Computed values

At the r2SCAN meta-GGA level, an O atom (bonded to 2 Ga and 1 Zn; 2.31 Å from the defect) at an O vacancy (charge 0; the missing O was bonded to 2 Ga and 1 Zn; nearest metals Ga at 1.4 Å, Zn at 1.4 Å, Ga at 2.1 Å, Zn at 3.5 Å and Zn at 3.6 Å) in amorphous InGaZnO4 (cooled at 3 K/ps) (remark: not checked against measurements; a learned potential made the glass; with the core hole its sign may differ) shows an initial-state chemical shift of the O 1s binding energy from its mean in the defect-free film of -0.23 eV and an initial-state O 1s core-level binding energy shift relative to the same atom in the defect-free structure of 0.35 eV.